DFT results

formula, space group, case, functional, shortest N-Mo interatomic distance [Å]
Mo, "Im-3m, no. 229", "interstitial N paired with Ru substituting for Mo, separated by 3.55 Å, 2 host atoms adjacent to both, 6 Mo around N, 108-site supercell", r²SCAN, 1.94